| formula | symmetry | system | functional | remark | result |
|---|---|---|---|---|---|
| gamma-brass Co2Zn11 | - | - | r2SCAN+rVV10//rev-vdW-DF2 | not checked against measurements | ΔHf(298 K), harmonic approximation -0.074 eV/atom |
| O2 adsorbed at the bare (100) facet of TiN | - | intact molecule, surface coverage 0.86 nm^-2 | vdW-DF2 | the same calculation in r2SCAN+rVV10 missed its lab check | adsorption energy, defined as E(adsorbate/surface) − E(surface) − E(free adsorbate) -3.30 eV |
| hydroxylated bixbyite In2O3(111) with 3.4×10¹⁴ cm⁻² bridging OH groups | - | reaction O-H* + SiH(NMe2)3 → O-SiH(NMe2)2* + HNMe2 (first ligand exchange), slab model with a 1.78 nm² lateral cell | r2SCAN+rVV10 | - | Si-O bond length of the newly formed bond in the product 1.57 Å |
| gas-phase dissociative electron attachment e⁻ + iPrOH → CH3CH(CH2)OH + H⁻ | - | parent molecule: isopropanol | r2SCAN-D4//ωB97X-D3(BJ) | not checked against measurements | 0 K thermochemical limit for the reaction 3.43 eV |
| gas-phase reaction Pb(OEt)2 → PbH(OEt) + MeCHO | - | - | transition-state theory on ωB97M(2)//PBE0-D3(BJ) | not checked against measurements; the saddle lies below the separated products | log10 of the high-pressure-limit rate constant in s⁻¹ at 200 °C 0.3; log10 of the high-pressure-limit rate constant in s⁻¹ at 300 °C 2.6; log10 of the high-pressure-limit rate constant in s⁻¹ at 400 °C 4.3 |
| Pt(111) with its terrace covered by 3.7 F per nm² | - | etch step *PtF2 + *F → PtF3(g) (the Pt is an adatom, and takes F from the terrace), periodic surface cell, 1.07 nm² in area | RPBE//r2SCAN+rVV10 | not checked against measurements; its electronic state is in doubt; the open-shell product is less sure | effective barrier including desorption, defined as the largest rise from any state to a later state 1.75 eV |
| electron-attachment-induced fragmentation of vapor-phase MoF3Cl3 into MoF2Cl3⁻ and neutral F | - | - | CCSD(T)//ωB97X-D3(BJ) | not checked against measurements; some of this molecule's thresholds have a large triples correction | 0 K thermochemical limit for the reaction -0.99 eV |
| zinc blende Si0.5Ge0.5 | - | Sn–H defect pair (Sn_{Ge}–H_{i}), an ordered alloy, charge -1, C3v symmetry, local vibrational mode: the 3rd highest of 4, mostly of atoms other than the defect's H, degenerate | HSE06 at r2SCAN's lattice | the cell may be too small | harmonic mode frequency ω (64-site supercell, Brillouin zone sampled at one point) 434 cm^-1 |
| amorphous InGaZnO4 of low density (5.24 g/cm³) | - | In atom (neighbours O at 2.06, 2.07, 2.09 and 2.30 Å; H at 1.80 Å; nearest metal Zn at 2.98 Å; 1.8 Å from the defect) at an O vacancy holding one H (charge +1; as H on metal; the missing O was bonded to 2 In and 2 Zn; nearest metals In at 2.0 Å, Zn at 2.2 Å, In at 2.2 Å, Zn at 2.3 Å and Ga at 3.4 Å) | HSE06 ΔSCF on r2SCAN geometries | not checked against measurements; a learned potential made the glass; without the cell's charged background, about 0.2 eV higher per unit of positive charge | XPS chemical shift ΔEb of the In 3d level relative to its mean in the defect-free film -0.07 eV |
| carborundum | P63mc | 4H polytype, pure shear stress on the (0001) plane in the [1-100] direction | RPBE | not checked against measurements | critical engineering shear strain at the stress peak 28 % |
| fluorinated Y2O3(111) surface of the bixbyite phase at a F coverage of 3.1 nm⁻² | - | reaction Y* + 3 F* + 3 CH4(g) → Y vacancy + Y(CH3)3(g) + 3 HF(g) at a top Y atom (originally bonded to 3 O and 3 F), periodic surface cell, 1.94 nm² in area | ωB97M-V//r2SCAN+rVV10 | r2SCAN+rVV10 missed its lab check on which materials etch | energy of the overall reaction per atom removed 17.21 eV |
| amorphous Si3N4 with 4.3 NH2 and 4.3 NH per nm² | - | reaction C5H9O2* + H* → tBuCOOH at a full inhibitor layer of pivalic acid (bound by tBuCOOH + NH2* → C5H9O2* + NH3; 3.4 per nm²), 1.16 nm² cell | transition-state theory on optB88-vdW//r2SCAN+rVV10 | r2SCAN+rVV10 missed its lab check on layers' densities and losses; a higher saddle may lie on the way; its edge-sharing tetrahedra may be unusually reactive; one patch of a glass that a learned potential made; the slab has a lower form | Arrhenius activation energy Ea,f of the forward step, T = 250 °C 2.93 eV; log10 of the forward rate coefficient in s⁻¹ at 250 °C -14.7; lg(k_rev/s⁻¹), T = 250 °C 1.4 |
| Rh5 Y1 | P6/mmm | r2SCAN-optimized geometry | LAK | - | ballistic conductance per unit area across the (0001) plane 1.15 ×10¹⁵ S/m²; ballistic conductance per unit area across the (10-10) plane 0.859 ×10¹⁵ S/m²; ballistic conductance per unit area across the (11-20) plane 0.896 ×10¹⁵ S/m²; ballistic conductance per unit area across the (10-11) plane 1.12 ×10¹⁵ S/m² |
| Ca-V co-doped h-BN-like AlN (16.7% Ca, 8.33% V of cation sites), constrained to be planar | - | fully relaxed, single Al36Ca8V4N48 SQS | PBEsol | not checked against measurements | energy relative to the wurtzite-type (B4) structure 181.2 meV per formula unit |
| α-quartz SiO2(0001) with 9.7 geminal silanols per nm², then modified (added HCl: 4.2 per nm²) | - | recoil ejection of H3O from the surface, kick along the outward normal to the group H3O as a whole, which has no covalent bonds to the surface and whose O is outermost, 1.44 nm² cell at 0 K | r2SCAN+rVV10 on r2SCAN geometries | not checked against measurements; it's an ion on the surface but leaves neutral, so this includes moving an electron | frozen-fragment dissociation energy for loss of neutral H3O 6.58 eV |
| gaseous Sn(OH)(Me-amd) | - | name: (N,N'-dimethylacetamidinato)(hydroxo)tin | binary-encounter-Bethe (BEB) theory on Hartree-Fock orbitals with an ωB97M-V threshold | not checked against measurements | 8 eV total electron ionisation (EI) cross-section 0.0206 Å²; 10 eV total electron ionisation (EI) cross-section 0.738 Å²; 12 eV total electron ionisation (EI) cross-section 1.59 Å²; 15 eV total electron ionisation (EI) cross-section 3.29 Å²; 20 eV total electron ionisation (EI) cross-section 7.13 Å²; 30 eV total electron ionisation (EI) cross-section 13.1 Å² |
| gaseous [Ge(OiPr)2]2 | - | - | PBE0-D3(BJ) | - | minimum Ge-O distance from the central atom to a ligand 1.795 Å; longest Ge-O bond length, centre to ligand 2.007 Å; IAO atomic charge at the Ge centre 0.77 e; q(Ge) of the central atom from Bader analysis 1.33 e; intramolecular distance between the two central atoms 3.175 Å |
| hydroxylated alpha-Al2O3 (0001) surface with 15.3 bridging OH groups per square nanometre | - | reaction O-H* + TaCl5 → O-TaCl4* + HCl (first ligand exchange), slab model with a 1.37 nm² lateral cell | ωB97M-V//r2SCAN+rVV10 | not checked against measurements | binding energy before reaction (negative if bound) -1.45 eV; energy change on going from the separated reactants to the separated products -0.92 eV; reaction energy from separated reactants to separated products, best site found -1.88 eV; energy change from separated reactants to products still adsorbed on the surface -1.32 eV; desorption energy of the gaseous product 0.40 eV |
| gas-phase reaction SnCl2 + H2O → SnCl(OH) + HCl | - | - | CCSD(T)//ωB97M-V | not checked against measurements; the saddle lies below the separated products; the barrier from the reactants' complex may be much higher | apparent enthalpy barrier of the single step at 298 K, relative to infinitely separated reactants 26.3 kJ/mol |
| loss of one I atom from adsorbed Al(C2H5)I2 to the surface, forming Al(C2H5)I* and I*, on Al-terminated Al3Ta(110) | - | - | optB88-vdW//rev-vdW-DF2 | the same calculation in rev-vdW-DF2 missed its lab check | activation energy from the adsorbed reactant 0.29 eV; apparent activation energy relative to the gas-phase reactant -1.95 eV |
| bare (010) surface of NiSi (space group Pnma, b < a and b < c) | - | surface Si atom (bonded to 4 Ni and Si, and to C of the adsorbate; level with the adsorbate-free surface's top heavy atom) beside intact adsorbed acetylacetone (enol), 0.89 nm⁻² coverage | PBEsol ΔSCF on r2SCAN+rVV10 geometries | its lab check passed, but had no case like this; the thin slab distorts; the surface is metastable, as it has a lower form | Si 2p3/2 BE (vs. EF, one-point calibration to experiment) 99.59 eV; Si 2p3/2 relative binding energy (substrate line set to zero) -0.18 eV |
| Re-doped Σ19 (116)[1-10] symmetric tilt grain boundary in bcc Mo | - | solute on the Mo site 0.9 Å away from the interface plane, boundary area of 0.61 nm² per solute atom | r2SCAN | this method missed its lab check | energy change on moving the solute from a substitutional site in bulk Mo to the segregation site -0.41 eV |
| indium zinc oxide (amorphous, 1 In per 1 Zn) | - | H atom (of a hydroxyl; nearest O at 1.024 and 1.47 Å; its O has Zn at 1.97 Å (which has 4 O), Zn at 2.06 Å (4 O), Zn at 2.46 Å (5 O)) at interstitial H (charge +1; as a hydroxyl; nearest metals Zn at 2.2 Å, Zn at 2.3 Å, In at 2.4 Å, Zn at 2.8 Å and In at 2.9 Å) | HSE06 on r2SCAN geometries | such values missed their lab check, which had only other elements; a learned potential made the glass | ²H quadrupole coupling constant C_Q 0.139 MHz; electric-field-gradient (EFG) asymmetry η 0.05 |
| (10-10) surface of AlN with one NH2 group bonded to each outermost aluminum and one hydrogen atom to each outermost nitrogen | - | band of the Al-N stretch of NH2 bonded to Al and Hf (one mode per cell) at the reacting site after the step N-H* + Hf(NEtMe)4 → N-Hf(NEtMe)3* + HNEtMe, computational cell 0.9 nm² in area | PBEsol | not checked against measurements; the product may have lower forms | infrared intensity I⊥ (per cell, field perpendicular to the surface plane) 16 km/mol |
| Zr(CH3) adsorbed on Si-terminated ZrSi2(021) (axes c < a < b) | - | - | rev-vdW-DF2 | - | d(Zr_ads–Si_surf), shortest 2.66 Å; shortest bond between an Zr atom of the adsorbate and an Zr atom of the surface 3.13 Å; d_Zr–C of the adsorbed species 2.22 Å; d_max(C-H) within the adsorbate 1.11 Å |
| SiO2 on (001) silicon (model 2) | - | Si atom (bonded to 4 Si at 2.32 to 2.40 Å; 1.2 Å into the Si from the interface) in a stack | HSE06 | one small model of the interface | ground-state intrinsic atomic orbital charge q_IAO of Si -0.13 e |
| monoclinic ZrO2(-111) hydroxylated to 4.5 bridged OH groups/nm² | - | surface O atom (bonded to H and Zr, and to Si of the adsorbate; donating an H bond to Cl; 0.5 Å above the adsorbate-free surface's top heavy atom) beside reacted SiMe3Cl (split into C3H9Si (on O) and Cl (on Zr)), 0.75 nm⁻² coverage | r2SCAN ΔSCF on r2SCAN+rVV10 geometries | its lab check passed, but had no case like this; other products may be lower | BE(O 1s) relative to E_vac of the surface prior to adsorption (single-line experimental calibration) 537.20 eV; O 1s relative binding energy (substrate line set to zero) 2.54 eV; initial-state O 1s chemical shift referenced to the substrate signal 1.36 eV; final-state (screening) contribution to the O 1s binding energy shift from the substrate line 1.18 eV |
| gas-phase dissociative ionization e⁻ + HfCpMe3 → HfMe3 + Cp⁺ + 2 e⁻ | - | - | B2GP-PLYP-D3(BJ)//ωB97X-D3(BJ) | not checked against measurements | 0 K thermochemical limit for the reaction 13.07 eV |
| polar o-ZrO2 with 6.25% of the cations replaced by Sc and 1.56% of the O sites left vacant as compensation | - | ε_biax = 0%, (111) film, one Zr30Sc2O63 SQS, monodomain, axes: 1 long, 3 along P (P = 0 in fluorite) | r2SCAN | not checked against measurements | piezoelectric coefficient e33 -1.18 C m⁻²; piezoelectric coefficient e31 -1.60 C m⁻²; piezoelectric coefficient e32 -1.71 C m⁻²; piezoelectric coefficient e15 -0.25 C m⁻²; piezoelectric coefficient e24 0.72 C m⁻² |
| the aqueous cleavage of the Si-O bond of Si(OSiH3)2(CH3)-OSiH3 (a cluster model of a low-k organosilicate) by HF | - | 3 further explicit waters, etchant at 1 mol/L, associative path | r2SCAN-D4/SMD//B3LYP-D4 | this method missed its lab check; in ωB97M-V/SMD it lies below a neighboring minimum, so is no barrier from that side | ΔG(separated reactants → TS2) for Si–O bond cleavage with transfer of hydrogen at 25 °C 56.4 kJ/mol |
| non-polar orthorhombic (Pbcn) HfO2 with Ca on 3.12% of the cation sites and compensating vacancies on 1.56% of the O sites | - | clamped to the polar phase's (111) plane at +3% biaxial strain, in its own lowest orientation, one quasi-random Hf31CaO63 cell | r2SCAN+rVV10 | - | ECN(Ca) 5.3; d_mean(Ca), bond length 2.301 Å; ECN(Hf) 5.8; d_mean(Hf), bond length 2.090 Å; ECN(O) 2.9; d_mean(O), bond length 2.094 Å |
| pair of neutral H and Zr atoms in vacuum | - | different orbitals for different spins, lowest state found | scalar-relativistic r2SCAN | - | expectation value of S² at a separation of 0.6 Å 3.76; expectation value of S² at a separation of 0.7 Å 3.76; expectation value of S² at a separation of 0.8 Å 1.31; expectation value of S² at a separation of 0.9 Å 1.35; expectation value of S² at a separation of 1 Å 1.39; expectation value of S² at a separation of 1.1 Å 1.44 |